DFT results

When Zr6N6Te2S [P-31m] is calculated with HSE, the maximum zone-centre vibrational frequency of the computational cell is 659.6 cm^-1.
When Pt4Ni3Pd3Cu2 [I4/mmm, no. 139] is calculated with r²SCAN (remark: doubtful: the result may have an error that comes from the set-up or the analysis), the maximum zone-centre vibrational frequency of the computational cell is 286.6 cm^-1.
When KRb3Te2Br8I4 [Pm, no. 6] is calculated with PET-OMAD-S+D3(BJ) (machine-learned potential), the maximum zone-centre vibrational frequency of the computational cell is 198.9 cm^-1 and the ΔH_mix relative to K2TeBr4I2 (C2/m) and Rb2TeBr4I2 (C2/m) is 1.176 meV per atom.
We ran MACE-MPA-0 (machine-learned potential) on Y3ScAl2In2N8 [P2/m] and found that its maximum zone-centre vibrational frequency of the computational cell is 621.4 cm^-1.
When K4Au4Se7S [Imm2, no. 44] is calculated with MACE-MPA-0 (machine-learned potential), the maximum zone-centre vibrational frequency of the computational cell is 285.2 cm^-1 and the ΔH_mix relative to KAuSe2 (P4/mbm) and KAuS2 (P4/mbm) is 0.057 meV per atom.
When K2O6IBr [R3m, no. 160] is calculated with LDA, the maximum zone-centre vibrational frequency of the computational cell is 732.5 cm^-1.
When Ti2AgAu3 [Imma, no. 74] is calculated with EAM (force field), the maximum zone-centre vibrational frequency of the computational cell is 240.6 cm^-1.
When HfTiZr2Ni2Si6 [Cm, no. 8] is calculated with MACE-MPA-0 (machine-learned potential), the maximum zone-centre vibrational frequency of the computational cell is 401.4 cm^-1 and the ΔH_mix relative to TiZrNiSi3 (Amm2) and HfZrNiSi3 (Amm2) is 15.71 meV per atom.
We ran SevenNet-l3i5 (machine-learned potential) on CsTaAsPO8 [Cm, no. 8] and found that its maximum zone-centre vibrational frequency of the computational cell is 1169 cm^-1.
When Pd5O8 [F-43m, no. 216] is calculated with r²SCAN, the maximum zone-centre vibrational frequency of the computational cell is 569.5 cm^-1, the ν_VRH is 0.395, the polycrystalline longitudinal sound velocity is 5.085 km/s, the polycrystalline transverse sound velocity is 2.123 km/s and the ΘD (elastic) is 306.1 K.
When Pb2GeO4 [Fddd, no. 70] is calculated with SevenNet-0 (machine-learned potential), the maximum zone-centre vibrational frequency of the computational cell is 657.0 cm^-1.
When Cd3Zn2HgO6 [C2/m, no. 12] is calculated with MACE-MPA-0 (machine-learned potential), the maximum zone-centre vibrational frequency of the computational cell is 449.0 cm^-1.